Q: What does r2SCAN+U give for WYO4 (C2, no. 5)?
A: The volume per atom is 12 A^3/atom.